We ran r²SCAN on Zn11InGa (C2/m) and found that its absolute value of the nuclear quadrupole coupling constant of gallium is 12.0 MHz and its frequency of the uppermost Ga NQR line is 6.79 MHz. We ran r2SCAN+U on Ca2NiMnO6 (P312) and found that its absolute value of the nuclear quadrupole coupling constant of manganese is 13.7 MHz, its frequency of the uppermost Mn NQR line is 4.11 MHz, its electric field gradient V_zz at O is -10.5 ×10²¹ V/m², its EFG asymmetry (O) is 0.75, its absolute value of the nuclear quadrupole coupling constant of oxygen is 6.53 MHz and its frequency of the uppermost O NQR line is 1.80 MHz. When K2Ca(TeO3)2 (R-3m) is calculated with r²SCAN, the absolute value of the nuclear quadrupole coupling constant of calcium is 1.74 MHz, the frequency of the uppermost Ca NQR line is 0.373 MHz, the electric field gradient V_zz at Te is -38.5 ×10²¹ V/m², the EFG asymmetry (Te) is 0.00, the electric field gradient V_zz at O is 10.3 ×10²¹ V/m² and the EFG asymmetry (O) is 0.17. We ran r²SCAN on LiEu2RuO6 (P21/c) and found that its absolute value of the nuclear quadrupole coupling constant of ruthenium is 24.4 MHz and its frequency of the uppermost Ru NQR line is 6.61 MHz. We ran r2SCAN+U on K2CuF4 (I4/mmm) and found that its absolute value of the nuclear quadrupole coupling constant of copper is 152 MHz and its frequency of the uppermost Cu NQR line is 75.9 MHz. We ran r2SCAN+rVV10 on Fr2K2OI2 (I4/mmm) and found that its absolute value of the nuclear quadrupole coupling constant of iodine is 22.1 MHz and its frequency of the uppermost I NQR line is 6.62 MHz. We ran r2SCAN+U+rVV10 on alpha-CrO(OH) (R3m) and found that its absolute value of the nuclear quadrupole coupling constant of hydrogen is 0.101 MHz and its frequency of the uppermost H NQR line is 0.076 MHz. We ran r²SCAN on NaLi2CuF6 (R3) and found that its absolute value of the nuclear quadrupole coupling constant of copper is 0.891 MHz and its frequency of the uppermost Cu NQR line is 0.446 MHz.